Calculated properties

With PET-OMat-S (machine-learned potential), we obtain for Ta$_6$Al$_7$ [R$\bar{3}$m, no. 166] (uniaxially strained by -1% along [11$\bar{2}$0]) an energy relative to the unstrained structure of 1.220 meV per atom and a tension-positive uniaxial stress of -2.445 GPa. With r2SCAN, we obtain for Ag$_2$SbGaTe$_4$ [Aem2, no. 39] (remark: doubtful) an effective mass of electrons of 0.43 m_0.